Calculated properties

Formula; Symmetry; Case; Functional; Remark; Result
VNbB₃; No. 63; randomly substituted solid solution; r2SCAN; -; formation energy from the elements -0.8 eV atom⁻¹
Ag₂BiSbSe₄; No. 74; Pr atom occupying a Bi lattice site (PrBi), in the growth that favours it most; r2SCAN with HSE06 band edges; -; charge-state 0 formation energy (E_F at the VB maximum) 0.22 eV
wurtzite beryllium telluride; No. 186; O atom occupying a Te lattice site (OTe), in the growth that favours it most; r2SCAN with HSE06 band edges; -; "charge-state 0 formation energy (E_F at the VB maximum) 2.91 eV; charge-state -1 formation energy (E_F at the VB maximum) 5.25 eV; charge-state -2 formation energy (E_F at the VB maximum) 6.42 eV"
W₂SeS₃; No. 6; S on the Se site (SSe), in the growth that favours it most; r2SCAN+rVV10 with HSE06 band edges; -; charge-state 0 formation energy (E_F at the VB maximum) -0.04 eV
Sc2Nb; C2/m; (20-1) surface, ending in Sc over Sc and Nb; r2SCAN; -; tensile surface stress τ averaged over in-plane directions 0.9 N/m
YPdSi (yttrium palladium silicide); No. 59; (001) surface plane, Pd-terminated, with Si beneath; r2SCAN; -; E_surf 1.6 J/m^2
(100)-oriented antifluorite Rh₂As surface; -; As-terminated, with 2 Rh beneath; r2SCAN; -; workfunction 4.6 eV
MgO (magnesium oxide); No. 225; Na atom occupying a Mg lattice site paired with a Mg vacancy (NaMg–VMg); HSE06; -; "association energy for Na_Mg⁰ + V_Mg⁺¹ -> (Na_Mg-V_Mg)⁺¹ (> 0 is attractive) 0.77 eV; association energy for Na_Mg⁻¹ + V_Mg⁺¹ -> (Na_Mg-V_Mg)⁰ (> 0 is attractive) 0.74 eV; association energy for Na_Mg⁻¹ + V_Mg⁰ -> (Na_Mg-V_Mg)⁻¹ (> 0 is attractive) 0.42 eV; association energy for Na_Mg⁻¹ + V_Mg⁻¹ -> (Na_Mg-V_Mg)⁻² (> 0 is attractive) -0.18 eV; association energy for Na_Mg⁻¹ + V_Mg⁻² -> (Na_Mg-V_Mg)⁻³ (> 0 is attractive) -0.88 eV"
Cu₂Al₂TeS₃; No. 5; Al vacancy (VAl); HSE06; further charges may be stable; "(-1/-2) level relative to the valence band maximum 1.08 eV; (-1/-2) level's depth below the conduction band minimum 1.30 eV; (-2/-3) level relative to the valence band maximum 1.63 eV; (-2/-3) level's depth below the conduction band minimum 0.75 eV"
Au3Sn2Sb2; C2/m; (001) surface, ending in Sb over Au; r2SCAN+rVV10; -; outward relaxation of surface Sb atoms relative to the slab center -0.61 angstrom
Sr₂FeNbO₆ (strontium iron niobate); No. 225; (110) surface plane, terminated by half a layer of O, with Sr₂FeNbO₂ beneath; r2SCAN+U; -; local moment on the iron atoms nearest the surface 3.69 Bohr magnetons
K₂GeF₆ (potassium hexafluorogermanate); No. 164; S atom occupying a F lattice site (SF); r2SCAN with HSE06 band edges; further charges may be stable; "no. of unpaired electrons for defect charge +3 0.00; no. of unpaired electrons for defect charge +1 0.00; no. of unpaired electrons for defect charge 0 1; no. of unpaired electrons for defect charge -1 0.00"